According to HSE06+D3, C<sub>11</sub>H<sub>12</sub>FIN<sub>4</sub>O<sub>3</sub> [P1, #1] has a calculated band gap of 3.98 eV.
At the HSE level, B4PBiSb2 [Pmm2] shows a calculated band gap of 0.54 eV.